Calculations on one F atom replacing one O atom in amorphous In-Ga oxide (In:Ga atomic ratio 1:2) (EF = EC, relative to ½F2 and ½O2, O site with Ga neighbors at 1.88, 1.94, 2.03 and 2.07 Å in the pristine host) with HSE (remark: a learned potential made the glass; not checked against measurements; one site in one model; includes a lasting rearrangement of the glass) yield a formation energy in charge state -1 of 0.81 eV.
Calculations on Hf(cyclo[CCHCHCHCH])Cl3 adsorbed on Hf/N-terminated HfN(100) with r2SCAN+rVV10//rev-vdW-DF2 (remark: the same calculation in rev-vdW-DF2 missed its lab check) yield a formation energy w.r.t. Hf(s) + CH4(g) + HCl(g) + H2(g) of -3.64 eV.
Calculations on AlHCl on Ru(0001) with r2SCAN+rVV10//rev-vdW-DF2 (remark: the same calculation in rev-vdW-DF2 missed its lab check) yield a ΔEf vs. Al(s) and HCl(g) of -3.48 eV.
Calculations on Ir(CH2CHCH2) on Ir(111) with optB88-vdW//rev-vdW-DF2 (remark: the same calculation in rev-vdW-DF2 missed its lab check) yield a formation energy w.r.t. Ir(s) + CH4(g) + H2(g) of 2.80 eV.